## Mg replacing Zn, plus added H, near the interface of an amorphous HfO2 layer on amorphous InGaZn4O7, at a depth of 2.3 Å in amorphous InGaZn4O7 from interface 1
hybrid DFT (HSE06) results
remark: one site in one model; shallow levels aren't counted
stable charge q between the valence and conduction band edges of a-InGaZn4O7: 1 e

## a-Al2O3/a-InGaZn4O7 interface with a nearby oxygen vacancy, 1.9 Å deep in the a-Al2O3 layer measured from interface 1, bonded to 4 Al
HISS results
remark: one site in one model; shallow levels aren't counted; a lower structure may be missing
stable charge q between the valence and conduction band edges of a-InGaZn4O7: 2 e